Simulation summary

Compound, Symmetry, Case, Theory, Remark, Result, expt.
zinc-blende ZnS, F-43m, P_S, DD-RSH-CAM, this method missed its lab check, transition level above valence band (0/-1) 1.43 eV; transition level below conduction band (0/-1) 2.66 eV, "ZnS (phase not stated): defect level above the valence band 550 meV (for P, acceptor)"
gas-phase ion-pair formation e⁻ + SePhCl → SeCl⁻ + Ph⁺ + e⁻, -, -, PBE0-D3(BJ)//ωB97X-D3(BJ), not checked against measurements, thermochemical threshold energy at 0 K 8.97 eV, -